{"compound": "BaPtAs2", "space_group": "P2/m, monoclinic", "method": "PBEsol", "remark": "without LO-TO splitting", "highest-frequency Γ mode without LO–TO splitting [cm⁻¹]": 228}
{"compound": "Ti3VIn2", "space_group": "P4/mmm, tetragonal", "system": "under 10 GPa pressure", "method": "r²SCAN", "remark": "without LO-TO splitting", "highest-frequency Γ mode without LO–TO splitting [cm⁻¹]": 306}
{"compound": "Zn4SSe2Te", "space_group": "I-42m", "system": "-3% uniaxial strain along [001], other dimensions held", "method": "r²SCAN", "remark": "without LO-TO splitting", "highest-frequency Γ mode without LO–TO splitting [cm⁻¹]": 309}
{"compound": "Al2BiSbO8", "space_group": "Cmmm", "method": "MACE-MPA-0 (machine-learned potential)", "remark": "without LO-TO splitting", "highest-frequency Γ mode without LO–TO splitting [cm⁻¹]": 711}
{"compound": "Sc3YO", "space_group": "Pm-3m, cubic", "system": "under 0.5 GPa pressure", "method": "r²SCAN", "remark": "without LO-TO splitting", "highest-frequency Γ mode without LO–TO splitting [cm⁻¹]": 245}
{"compound": "Hf2N2Se", "space_group": "P-3m1, trigonal", "method": "LDA", "remark": "without LO-TO splitting", "highest-frequency Γ mode without LO–TO splitting [cm⁻¹]": 616}
{"compound": "Ga4BAs5", "space_group": "I-4m2, tetragonal", "system": "uniaxial [100] strain of +1%", "method": "HSE06", "remark": "without LO-TO splitting", "highest-frequency Γ mode without LO–TO splitting [cm⁻¹]": 585}
{"compound": "ScAsO4", "space_group": "Cmmm, orthorhombic", "method": "PBEsol", "remark": "without LO-TO splitting", "highest-frequency Γ mode without LO–TO splitting [cm⁻¹]": 783}